Calculated properties

InAl4N5 [Imm2] by DFT (r2SCAN) => electron band mass 0.30 m₀
Zn$_3$Cd$_2$MgTe$_6$ [#156] by DFT (LDA) => electron band mass 0.08 m₀
AgCd2GaSeS3 [Cm] by DFT (PBEsol) => electron band mass 0.10 m₀
TiSiC$_2$ [#160] by WC (remark: doubtful) => electron band mass 0.80 m₀
Zn$_3$CdMgSe$_5$ [#44] by AM05 => electron band mass 0.12 m₀
NaAuF6 [R-3] by vdW-DF-C09 (remark: doubtful) => electron band mass 2.69 m₀
SnGa$_2$ZnN$_4$ [#121] by DFT (r2SCAN) => electron band mass 0.12 m₀
HgBaF$_4$ [#123] by DFT (PBEsol) => electron band mass 0.51 m₀
SnZnPAs [#24] by rev-vdW-DF2 (remark: doubtful: the gap is so narrow that the bands may be inverted) => electron band mass 0.02 m₀
B$_2$NP [#115], (001) biaxial strain, ε$_∥$ = +2.4%, ε$_⊥$ = 0 by LAK => electron band mass 0.37 m₀
GaAl6BN8 [F-43m] by TASK => electron band mass 0.42 m₀
Li$_4$H$_2$O$_2$BrCl [#6] by r2SCAN+D3(BJ)-ATM => electron band mass 0.50 m₀
Na$_2$AgRbSeS [#44] by DFT (PBEsol) => electron band mass 0.12 m₀
ScBa$_2$O$_3$F [#129] by hybrid DFT (HSE06) => electron band mass 0.64 m₀
CsAuS3 [C2/c] by HSEsol (remark: doubtful) => electron band mass 0.86 m₀
ZnMg$_3$Si$_2$O$_8$ [#8] by DFT (r2SCAN) => electron band mass 0.41 m₀
GaIn$_2$BSbP$_3$ [#25] by DFT (r2SCAN) (remark: doubtful) => electron band mass 0.11 m₀
Ba$_4$N$_2$HI [#166] by r2SCAN+D3(BJ)-ATM => electron band mass 0.74 m₀
In$_2$Sc$_2$Y$_3$N$_7$ [#139] by DFT (PBEsol) (remark: doubtful: the gap is so narrow that the bands may be inverted) => electron band mass 0.18 m₀
SnGa$_2$S [#122] by HSEsol+SOC => electron band mass 0.07 m₀
PbSr$_2$S$_4$ [#11] by DFT (r2SCAN) => electron band mass 0.48 m₀
Rb3AuI2 [I4/mmm] by r2SCAN-L => electron band mass 0.63 m₀
Na$_3$Rb$_2$CsSb$_2$ [#166] by PBEsol+D3(BJ) => electron band mass 0.11 m₀
Zn5S3Te2 [R3m] by DFT (r2SCAN) => electron band mass 0.16 m₀
NbBiCa$_2$O$_6$ [#12] by HLE17 => electron band mass 0.60 m₀
CaNaP [#216] by DFT (LDA) => electron band mass 1.03 m₀
Cd$_2$SrBaF$_8$ [#8] by AK13 => electron band mass 0.88 m₀
CdPbBaO$_2$Br$_2$ [#8] by DFT (r2SCAN) => electron band mass 0.91 m₀
YAgTe2 [P-3m1] by DFT (LDA) (remark: doubtful: the gap is so narrow that the bands may be inverted) => electron band mass 0.29 m₀
MnSrCs$_2$I$_4$Br$_2$ [#139] by TASK (remark: doubtful) => electron band mass 2.00 m₀
CdAu$_2$GeSe$_2$S$_2$ [#1] by DFT (r2SCAN) => electron band mass 0.52 m₀
Al$_2$Ag$_2$SSe$_3$ [#5] by DFT (PBEsol) => electron band mass 0.15 m₀